Simulation summary

methylated amorphous SiO2 (a model of SiOCH), with 2.8 Si-CH3 and 1.4 OH per nm², reaction Hthd → thd* + H* (by O-H scission, opening one of the surface's Si-O bonds; Hthd = 2,2,6,6-tetramethyl-3,5-heptanedione (enol)), 1.45 nm² cell, gas at 10 Pa by transition-state theory on r2SCAN+rVV10 (remark: this method missed its lab check on sticking probabilities; one patch of a glass that a learned potential made; the slab may have a lower form; with estimated vibrations) => log10(A / s⁻¹) for the reaction from the adsorbed state at 250 °C 11.8, decadic logarithm of the rate coefficient in s⁻¹ for reaction out of the adsorbed state at 250 °C -4.4